Q: What does rev-vdW-DF2 give for surface-bound SiBr2I on (210)-oriented TiSi (silicon termination, axial lengths b < c < a) (remark: some starts fell apart, so it may be short-lived)?
A: The shortest bond from adsorbate Si to surface Ti is 2.50 Å, the shortest bond from adsorbate Br to surface Ti is 2.64 Å, the shortest bond from adsorbate I to surface Ti is 2.88 Å, the longest Br-Si bond length within the adsorbate is 2.48 Å and the Si-I bond length within the adsorbate is 2.73 Å.

Q: What does rev-vdW-DF2 give for cyclo[CH(SiCl2)CHCHCHCH] adsorbed on Si-terminated C49-TiSi2(021) (axes a < c < b)?
A: The shortest bond from adsorbate Si to surface Ti is 2.68 Å, the shortest bond from adsorbate Si to surface Si is 2.74 Å, the shortest bond from adsorbate C to surface Si is 2.01 Å, the Cl-Si bond length within the adsorbate is 2.12 Å, the Si-C bond length within the adsorbate is 1.92 Å and the longest C-C bond length within the adsorbate is 1.54 Å.